Task: estimate the DFT-r2SCAN result for an O atom (bonded to 3 In and 1 Zn; 3.16 Å from the defect) at an O vacancy holding one H (charge +1; as H on metal; the missing O was bonded to 1 In and 2 Ga; nearest metals Ga at 1.8 Å, In at 2.0 Å, Ga at 2.7 Å, Zn at 3.2 Å and In at 3.3 Å) in amorphous In-Ga-Zn oxide (In:Ga:Zn = 2:1:1) (remark: not checked against measurements; a learned potential made the glass; without the cell's charged background, about 0.2 eV higher per unit of positive charge; with the core hole its sign may differ).
Answer: O 1s binding energy shift in the initial-state approximation, relative to the O mean in the pristine film 0.12 eV and O 1s binding energy shift in the initial-state approximation, relative to the same atom without the defect -0.02 eV

Q: What does DFT-HSE06 give for a S dopant on a Si site in zinc-blende SiGe (ordered compound, not a random alloy, M_tot(q = +1) = 1 μB, M_tot(q = 0) = 0 μB) (remark: from an extrapolated curve; such barriers missed their lab check, and real ones can be far lower)?
A: The height of the crossing point above the initial-state minimum in the configuration coordinate diagram, electron capture at q = +1 is 1.01 eV.

Q: What does binary-encounter-Bethe (BEB) theory on Hartree-Fock orbitals with an ωB97M-V threshold give for gaseous AsH(OH) (name: hydrido(hydroxo)arsenic) (remark: not checked against measurements)?
A: The total EI cross section (10 eV) is 0.213 Å², the total EI cross section (12 eV) is 0.569 Å², the total EI cross section (15 eV) is 1.27 Å², the total EI cross section (20 eV) is 2.56 Å², the total EI cross section (30 eV) is 4.35 Å² and the total EI cross section (50 eV) is 5.71 Å².

Task: estimate the rev-vdW-DF2//r2SCAN+rVV10 result for the reaction N-H* + MoO2Cl2 → N-MoO2Cl* + HCl at a full inhibitor layer of butyltrihydroxysilane (bound by Si(nBu)(OH)3 + NH2* → SiC4H11O3* + NH3; 3.4 per nm²), less one molecule per cell, on non-crystalline Si3N4 with 4.3 surface NH2 and 4.3 surface NH per square nanometer (simulation cell cross-section 1.16 nm²) (remark: not checked against measurements; its edge-sharing tetrahedra may be unusually reactive; one patch of a glass that a learned potential made; the reference layer relaxed to a lower form; the separated products may be too high; the slab has a lower form).
Answer: reaction energy including product desorption, relative to the separated reactants 0.06 eV